DFT results

Formula, Theory, Nearest surface Ta distance from adsorbate C [Å], Nearest surface N distance from adsorbate C [Å], Length of the longest C-C bond within the adsorbed species [Å], Maximum C–H bond distance in the adsorbate [Å]
CH3C(C)CH adsorbed on N-terminated ε-TaN(10-11), rev-vdW-DF2, 2.20, 1.42, 1.51, 1.10